First-principles data

Task: estimate the r2SCAN+U result for Ba2Sr2Fe4O11 in Cmmm (at 600 K).
Answer: cubic anharmonic force as a percentage of the harmonic force at classical thermal displacements 24, percentage of the inverse lifetime of heat-carrying phonons due to four-phonon collisions 12 and coherence contribution to lattice thermal conductivity in percent 34

Task: estimate the r2SCAN+rVV10 result for AuAlTe in C2/m, #12 (at 300 K).
Answer: cubic anharmonic force as a percentage of the harmonic force at classical thermal displacements 20, percentage of the inverse lifetime of heat-carrying phonons due to four-phonon collisions 10 and coherence contribution to lattice thermal conductivity in percent 1